First-principles data

monoclinic HfO2 in No. 14, interstitial H atom complexed with a C atom occupying an O lattice site (H_{i}–C_{O}), charge +3, at a 3-fold site of O, C1 symmetry, local vibrational mode: the 2nd highest of 5, a bend or wag of H across its bond to C
functional: DFT-r2SCAN
share of the mode's kinetic energy (on the defect's H): 0.92
share of the mode's kinetic energy (on an O 1.43 Å from the defect's C): 0.04
share of the mode's kinetic energy (on the defect's C): 0.04

Si, substitutional Zn impurity complexed with a substitutional C impurity (Zn_{Si}–C_{Si}), charge 0, C3v symmetry, local vibrational mode: the 2nd highest of 2
functional: DFT-r2SCAN
remark: another spin is lower in r2SCAN; less sure, as it changed much in a smaller cell
share of the mode's kinetic energy (on the defect's C): 0.74
share of the mode's kinetic energy (on a Si 1.95 Å from the defect's C, the higher in share of 2 such): 0.05
share of the mode's kinetic energy (on a Si 1.95 Å from the defect's C, the lower in share of 2 such): 0.04
share of the mode's kinetic energy (on a Si 1.96 Å from the defect's C): 0.04
angle of the motion from a ⟨111⟩ direction (for the defect's C): 2 degrees

4H-SiC, C antisite on the Si site complexed with an As atom occupying a Si lattice site (C_{Si}–As_{Si}), 4H polytype, charge +1, C1 symmetry, local vibrational mode: the highest of 6 found about its light atoms, mostly of atoms other than the defect's C, in a phonon gap
functional: DFT-r2SCAN
remark: the defect has a further local mode, which wasn't calculated
share of the mode's kinetic energy (on a C 1.67 Å from the defect's C, the higher in share of 2 such): 0.15
share of the mode's kinetic energy (on a nearby C, the higher in share of 2 such): 0.12
share of the mode's kinetic energy (on a C 1.69 Å from the defect's C): 0.10
share of the mode's kinetic energy (on a C 1.68 Å from the defect's C): 0.09
share of the mode's kinetic energy (on a C 1.67 Å from the defect's C, the lower in share of 2 such): 0.09
share of the mode's kinetic energy (on a nearby C, the lower in share of 2 such): 0.02